Computed values

PET-MAD-S 1.6 (machine-learned potential) predicts that Mg2BiN (magnesium bismuth nitride) in #166 has an elastic stiffness constant C44 of 1.56 GPa and an isotropic Poisson ratio (VRH) of 0.359.